First-principles data

With transition-state theory on ωB97M-V//r2SCAN+rVV10, we obtain for the reaction O-H* + Zr(NMe2)4 → O-Zr(NMe2)3* + HNMe2 (Zr(NMe2)4 = tetrakis(dimethylamido)zirconium) on amorphous SiO2 with a methylated surface, used as a model of SiOCH, having 2.8 Si-CH3 and 1.4 OH per square nanometer (1.45 nm² supercell, gas pressure 10 Pa) (remark: not checked against measurements; an upper limit; one patch of a glass that a learned potential made; the slab may have a lower form) a Arrhenius activation energy of desorption of the gaseous product (250 °C) of 0.68 eV and a log10 of the rate constant of desorption of the gaseous product in s⁻¹ (250 °C) of 11.0. Calculations on a free-standing SnO2(110) thin film (rutile, P42/mnm, 4 cation layers) (pristine surface) with r2SCAN+rVV10 (remark: not checked against measurements) yield a surface stress along the cell's 3.20 Å edge (positive if tensile) of 3.10 N/m, a surface stress perpendicular to the cell's 3.20 Å edge (positive if tensile) of -0.79 N/m and a magnitude of the shear surface stress along the cell's 3.20 Å edge of 0.00 N/m. Calculations on the reaction Ir(EtCp)(cod)(g) + AlH(CH3)2(g) → IrAl(s) + 17/7 cyclo[C(CCH2)CHCHCHCH](g) + 47/7 H2(g) (cod: 1,5-cyclooctadiene) with r2SCAN+rVV10//rev-vdW-DF2 (remark: this method missed its lab check, putting depositions too far uphill) yield an electronic reaction energy of 6.44 eV, a reaction free energy with each gas at 1 bar (200 °C) of 0.53 eV, a reaction free energy with each gas at 1 bar (300 °C) of -0.43 eV and a reaction free energy with each gas at 1 bar (400 °C) of -1.40 eV. Calculations on the v_N-H_i associate in wurtzite aluminum nitride (charge -1, spin 1/2, about C1 symmetry, nucleus: Al with 3 N at 1.90 to 1.94 Å, 3.07 Å from the atom with the most spin) with PBEsol on HSE06 geometries yield a quadrupole coupling eQVzz/h of ²⁷Al of 3.60 MHz and a net spin on the atom (in its Voronoi cell) of 0.158 electrons.